{"formula": "ordered GeSe0.25S0.75", "sg": "No. 2", "case": "Ru at the Ge position (Ru_{Ge}), ordered-alloy cell, site 2i, S coordination number 3, mean interatomic distance to these S atoms 2.44 Å", "xc": "HSE06 hybrid DFT", "distance from the Ru atom to its nearest neighbour, S (charge 0) [Å]": 2.36, "displacement of the Ru atom from the lattice site (charge 0) [Å]": 0.94, "distance from the Ru atom to its nearest neighbour, S (charge -1) [Å]": 2.36, "displacement of the Ru atom from the lattice site (charge -1) [Å]": 0.92, "distance from the Ru atom to its nearest neighbour, S (charge -2) [Å]": 2.36, "displacement of the Ru atom from the lattice site (charge -2) [Å]": 0.95}